Task: estimate the DFT (LDA) result for anatase-type TiO$_2$ with 4 substitutional Sb and 1 vacancy, all on the Ti sublattice, per 16-formula-unit cell (lowest in energy of the arrangements tried, relaxed to σ$_{ij}$ = 0, P1 space group, ideal anatase frame with a ≤ b, one domain, fixed-strain response at 0 K) (remark: the same calculation in r2SCAN+rVV10 missed its lab check).
Answer: dielectric constant along b between fields of ±1 MV/cm 33.4, P$_{ind}$ along b (E = 1 MV/cm, stiffer sense) 2.86 μC cm⁻², stored energy density at 1 MV/cm along the b axis for the stiffer field polarity 1.43 J/cm³, induced polarization along b at 1 MV/cm for the field polarity with the larger response 2.88 μC cm⁻² and energy stored per unit volume in a 1 MV/cm field along the softer of the ±b directions 1.43 J/cm³